Computed values

Compound; Symmetry; System; Theory; Result
SrBi3; Pm-3m, cubic; -; PET-MAD-S 1.6 (machine-learned potential); volume per atom 32.1 A^3/atom
Sr2ZnBi2; Ibam, orthorhombic; -1.2% uniaxial deformation along [001]; PBE; volume per atom 34.2 A^3/atom
SiCl3; C2/m; +6.75% shear strain between [010] and [100]; PBEsol+D3(BJ); calculated direct band gap 4.836 eV
ordered Zr0.5Hf0.5O2; P2_1/c, monoclinic; -1.5% uniaxial deformation along [001]; PBEsol; volume per atom 12.5 A^3/atom